Simulation summary

| compound | space group | system | theory | remark | result |
|---|---|---|---|---|---|
| alpha-Hf2O(PO4)2 | C2/m | wavelength: 248, thickness: 2000, diameter: 80, bias: 5, gap: HSE06, bands: semilocal, hole mobility: 1 | a device simulation on DFT inputs | with an input set by hand | mobility of holes in the photodiode 1.0 cm²/(V s) |
| As2Mg2Zn | P3m1, #156 | temperature: 900, bands: hse06, carriers: holes, doping: 19 | r2SCAN's bands fitted to HSE06's (with spin-orbit coupling) | - | band gap of the bands used, in HSE06 with spin-orbit coupling 1.07 eV |
| Ge4Pd4Pr3 | Immm, #71 | (103) slab | r2SCAN | - | work function 3.25 eV |
| Mg2MnPd6 | Pnma, #62 | - | r2SCAN | - | energy of formation -0.54 eV per atom |
| double perovskite In2MnNiO6 | - | gap: G0W0, wavelength: 248, period: 100, width: 30, height: 150 | r2SCAN+U with the gap of VASP's G0W0 from r2SCAN, with independent particles | - | film's refractive index n at 248 nm 2.32; film's extinction coefficient k at 248 nm 1.11 |
| Ti5Be3 | P4/mmm | - | anisotropic Eliashberg theory in r2SCAN | - | superconducting temperature by anisotropic Eliashberg theory in r2SCAN, with any correction for spin-orbit coupling 1.1 K |
| AlCuSTe | I2_12_12_1, #24 | temperature: 300 | r2SCAN | - | lattice thermal conductivity along c at 300 K by the Boltzmann equation in r2SCAN 4.10 W/(m K) |
| CNb2P | P6_3/mmc, #194 | - | r2SCAN | - | net moment 0.00 μB per atom |
| B4GdTa | P6/mmm, #191 | (11-24) slab | r2SCAN | - | work function 3.54 eV |
| BiZnO3 | R3 | - | r2SCAN+rVV10 | - | energy of formation -1.26 eV per atom |
| O2SrZn | Pnma, #62 | - | Boltzmann equation in the hybrid HSE06 | - | share of the lattice thermal conductivity that is tunnelling between modes at 300 K by the Boltzmann equation in HSE06 6.63 %; ratio of the best direction's lattice thermal conductivity to the worst's at 300 K by the Boltzmann equation in HSE06 1.62; lattice thermal conductivity in its worst direction at 300 K by the Boltzmann equation in HSE06 3.83 W/(m K); mean width of the phonons, as a share of their frequency, in HSE06 at 300 K 2.8 %; mean lattice thermal conductivity in HSE06 at 300 K 4.98 W/(m K) |
| In2Mn2O7 | Fd-3m, #227 | - | PBEsol+DMFT at 600 K with no U on the anions, paramagnetic, at long wavelengths | - | long-wave refractive index by DMFT 2.75 |
| Ag2MgSiSeS3 | Cm | - | Boltzmann equation in r2SCAN | - | share of the lattice thermal conductivity that is tunnelling between modes in r2SCAN at 300 K 19.14 %; ratio of the best direction's lattice thermal conductivity to the worst's at 300 K by the Boltzmann equation in r2SCAN 1.68; lattice thermal conductivity in its worst direction at 300 K by the Boltzmann equation in r2SCAN 0.68 W/(m K); mean width of the phonons, as a share of their frequency, in r2SCAN at 300 K 5.4 %; mean lattice thermal conductivity at 300 K by the Boltzmann equation in r2SCAN 0.88 W/(m K) |
| O3PdSr2 | C2/c, #15 | - | HSE06 | - | energy of formation -2.13 eV per atom |
| HfOsSi | Ima2, #46 | (121) slab | r2SCAN | - | surface energy 2.62 J/m² |
| Ti4BN2 | Cmcm | - | r2SCAN | - | volume 11.0 Å³ per atom |
| Ca2Ti3O8 | C2/m | - | r2SCAN | - | lattice thermal conductivity along a at 300 K by the Boltzmann equation in r2SCAN 2.93 W/(m K); lattice thermal conductivity along b at 300 K by the Boltzmann equation in r2SCAN 3.11 W/(m K); lattice thermal conductivity along c at 300 K by the Boltzmann equation in r2SCAN 3.66 W/(m K); free path beyond which half of the heat is carried at 300 K by the Boltzmann equation in r2SCAN 22.4 nm; mean lattice thermal conductivity with one isotope of each element at 300 K by the Boltzmann equation in r2SCAN 3.19 W/(m K); share of the heat-carrying phonons' scattering that is by four-phonon collisions at 300 K by the Boltzmann equation in r2SCAN 18.7 % |
| Bi2OS2 | P4/nmm, #129 | temperature: 900, bands: hse06, carriers: holes, doping: 19 | AMSET without the carriers' screening of phonons (r2SCAN's bands fitted to HSE06's, with spin-orbit coupling) | - | mobility of holes at 900 K by AMSET 32 cm²/(V s); mobility of holes at 900 K by AMSET along the second-best axis 49 cm²/(V s); share of polar phonons in the pure crystal's scattering of holes at 900 K 93 %; rate at which polar phonons scatter holes in the pure crystal at 900 K 192.0 per ps; mobility with 10¹⁹ holes per cm³ at 900 K by AMSET 32 cm²/(V s); conductivity with 10¹⁹ holes per cm³ at 900 K by AMSET 58 S/cm |
| Ba2Cu3GdO6 | P4/mmm, #123 | - | r2SCAN+U | - | free path beyond which half of the heat is carried at 300 K by the Boltzmann equation in r2SCAN+U 13.9 nm; share of the heat-carrying phonons' scattering that is by four-phonon collisions at 300 K by the Boltzmann equation in r2SCAN+U 9.0 % |
| Co3PW2 | P6_3/mmc, #194 | - | r2SCAN | - | volume 11.6 Å³ per atom |
| Ca3LiTe4 | Pm-3m, #221 | wavelength: 633, thickness: 10 | r2SCAN+rVV10, for the best-conducting or the mean polarisation | - | energy of the lowest plasmon for the best-conducting or the mean polarisation 1.32 eV |
| CoNi2 | Immm, #71 | (013) slab | r2SCAN | - | work function 4.94 eV |
| SrSc2Se4 | Fd-3m | - | full matrix elements in PBEsol, on HSE06's bands | - | hole mobility from full matrix elements 3 cm²/(V s) |
| Ga3Nb | I4/mmm, #139 | - | linear response in r2SCAN | - | electron-phonon coupling λ 0.11 |